Simulation summary

gas-phase dissociative electron attachment e⁻ + LaH(OMe)2 → LaH(OMe)⁻ + OCH3 by PBE0-D3(BJ)//ωB97X-D3(BJ) (remark: not checked against measurements) -> thermochemical threshold energy at 0 K 3.96 eV